| formula | method | remark | adatom-surface atom exchange rate per path at 25 °C [s⁻¹] | adatom-surface atom exchange rate per path at 100 °C [s⁻¹] | adatom-surface atom exchange rate per path at 250 °C [s⁻¹] | adatom-surface atom exchange rate per path at 400 °C [s⁻¹] |
|---|---|---|---|---|---|---|
| single Cr atom adsorbed on Ag(100) | transition-state theory on RPBE with r2SCAN+rVV10's prefactor | the same calculation in r2SCAN+rVV10 missed its lab check on barriers; the prefactor is assumed, and may be tenfold off | 250000 | 6.8e+06 | 2.9e+08 | 2.4e+09 |
| single adatom of Mo on Al(111) with one quarter of its top-layer sites taken by Ta | transition-state theory on PBEsol with r2SCAN+rVV10's prefactor | not checked against measurements; the added element's arrangement is assumed; the prefactor is assumed, and may be tenfold off | 7.3e-08 | 0.00081 | 33 | 12000 |
| single Cu adatom on Cu(110) under 3% biaxial compressive strain | transition-state theory on r2SCAN+rVV10 | not checked against measurements; the prefactor is assumed, and may be tenfold off | 2.8e+08 | 1.9e+09 | 1.7e+10 | 5.9e+10 |
| a single In adatom on Pd(100) | transition-state theory on r2SCAN+rVV10 with PBEsol's prefactor | this method missed its lab check on barriers; the slab's magnetism may be an artefact; the prefactor is assumed, and may be tenfold off | 0.0012 | 1.5 | 5400 | 500000 |
| single W adatom on 1.5% biaxially tensile-strained Pt(111) | transition-state theory on PBEsol | not checked against measurements; the prefactor is assumed, and may be tenfold off | 0.039 | 26 | 42000 | 2.5e+06 |
| single Pb atom adsorbed on W(100) | transition-state theory on r2SCAN+rVV10 | this method missed its lab check on barriers; the program warned about an electronic state; the slab's magnetism may be an artefact; the prefactor is assumed, and may be tenfold off | 1.6e-18 | 2e-12 | 1.7e-05 | 0.12 |
| single Os atom adsorbed on Ru(10-10) | transition-state theory on RPBE with PBEsol's prefactor | the same calculation in r2SCAN+rVV10 missed its lab check on barriers; functionals disagree on its spin; the slab's magnetism may be an artefact; the prefactor is assumed, and may be tenfold off | 1.4e-13 | 1.7e-08 | 0.011 | 18 |
| single adatom of W on Mo(110) with one quarter of its top-layer sites taken by Mg | transition-state theory on PBEsol with r2SCAN+rVV10's prefactor | not checked against measurements; the added element's arrangement is assumed; the prefactor is assumed, and may be tenfold off | 6.5e-24 | 1.1e-16 | 1.9e-08 | 0.00071 |
| single In atom adsorbed on Au(100) | transition-state theory on r2SCAN+rVV10 | this method missed its lab check on barriers; the prefactor is assumed, and may be tenfold off | 4.4e+07 | 4e+08 | 4.9e+09 | 2e+10 |